## Zr2CaSrN4 in No. 74
HSE03+SOC results
remark: doubtful: the cell and its end members may not have kept one structure
alloy formation enthalpy from the Imma parent compounds CaZrN2 and SrZrN2: 64.85 meV per atom